DFT results

MoCo$_2$PtSi$_5$ (Cm, No. 8)
functional: hybrid DFT (HSE06)
remark: doubtful: it includes the strain energy of another functional's geometry
energy of formation: -0.33 eV/atom

CaLaGaSn (Amm2, No. 38)
functional: AM05
remark: doubtful: it includes the strain energy of another functional's geometry
energy of formation: -0.65 eV/atom

Ir$_8$Li$_3$MgGe$_4$ (I4/mmm, No. 139)
functional: DFT (PBEsol)
energy of formation: -0.24 eV/atom

TaNi$_6$As (P4/mmm, No. 123)
functional: DFT (r2SCAN)
energy of formation: -0.22 eV/atom

In5Ga3P8 (C2/m)
functional: r2SCAN+SOC
remark: doubtful: it includes the strain energy of another functional's geometry
energy of formation: -0.06 eV/atom

TaMo$_2$PtSe$_8$ (P2/m, No. 10)
functional: r2SCAN+rVV10
energy of formation: -0.49 eV/atom

BaLaRu$_2$O$_6$ (P4/mmm, No. 123)
functional: MS-B86bl
remark: doubtful: it includes the strain energy of another functional's geometry
energy of formation: -1.83 eV/atom

Pt$_2$B (P4/mmm, No. 123)
functional: PET-OMat-S (machine-learned potential)
energy of formation: -0.07 eV/atom

CsNaLiSb (P2$_1$/m, No. 11)
functional: PET-MAD-S 1.6+D3(BJ) (machine-learned potential)
energy of formation: -0.58 eV/atom

CrNi$_2$Sn (Pm-3m, No. 221)
functional: MS-PBEl
remark: not the ground state; doubtful: it includes the strain energy of another functional's geometry
energy of formation: 0.01 eV/atom

Zr$_3$ZnN$_2$ (P6$_3$/mmc, No. 194)
functional: PET-MAD-S 1.6 (machine-learned potential)
energy of formation: -1.38 eV/atom

Pt4CuAl3 (P2/m)
functional: vdW-DF-cx
energy of formation: -0.81 eV/atom

Sn4Ge2S3Te3 (P2/m)
functional: vdW-DF2
energy of formation: -0.29 eV/atom

Sn$_5$Ge$_6$C (Pm, No. 6)
functional: DFT (PBEsol)
energy of formation: 0.31 eV/atom

Mg$_4$La$_4$Al$_3$CdIn$_4$ (P-43m, No. 215)
functional: hybrid DFT (HSE06)
energy of formation: -0.34 eV/atom

beta-Zn2P2O7 (C2/m)
functional: DFT (r2SCAN)
energy of formation: -2.23 eV/atom
experiment: Zn2P2O7 (C2/c): formation enthalpy -600 kcal/mol (single crystal, 298.15 K)

BaAg$_2$GeSSe$_3$ (P1, No. 1)
functional: BEEF-vdW
remark: doubtful: it includes the strain energy of another functional's geometry
energy of formation: -0.76 eV/atom

Zn$_2$Al$_2$S$_2$Se$_3$ (P-3m1, No. 164)
functional: HSE06+D3(BJ)
energy of formation: -0.92 eV/atom

Fe$_3$Pt$_2$PdNi$_6$ (Pmm2, No. 25)
functional: vdW-DF-cx
remark: doubtful: it includes the strain energy of another functional's geometry
energy of formation: -0.11 eV/atom

Ta$_2$Ni$_3$PdAu$_2$ (I2$_1$2$_1$2$_1$, No. 24)
functional: hybrid DFT (HSE06)
remark: doubtful: it includes the strain energy of another functional's geometry
energy of formation: -0.20 eV/atom

BaSr$_4$Ca$_4$ (I4/mmm, No. 139)
functional: WC
remark: doubtful: it includes the strain energy of another functional's geometry
energy of formation: 0.03 eV/atom

Hf$_3$TiO$_8$ (I-42m, No. 121)
functional: RPA@r2SCAN
energy of formation: -3.59 eV/atom

BaSbSe$_2$F (P2$_1$/c, No. 14)
functional: r2SCAN+D3(BJ)-ATM
energy of formation: -1.94 eV/atom

CdZn$_7$ (Fm-3m, No. 225)
functional: hybrid DFT (HSE06)
energy of formation: 0.08 eV/atom